Calculated properties

With HSE06, we obtain for Mn3HgTe4 (space group P1) (+3% uniaxial strain along [010]) a net magnetic moment μ of 0.0 μB/atom. With r²SCAN-L, we obtain for TiSSe (space group Pnma) (remark: doubtful: the gap is so narrow that the bands may be crossed or inverted) a calculated energy gap of 0.0 eV. Calculations on cubic NiRuNbMg (space group F-43m) with LAK yield a formation energy per atom of -0.2 eV per atom. Calculations on orthorhombic HgCu2GeSe2Te2 (space group Fmm2) (biaxially strained by +0.8% in the (010) plane) with PET-OMAD-S (machine-learned potential) yield an energy relative to the unstrained structure of 0.990 meV per atom and an average in-plane normal stress (+ tensile, − compressive) of 0.763 GPa.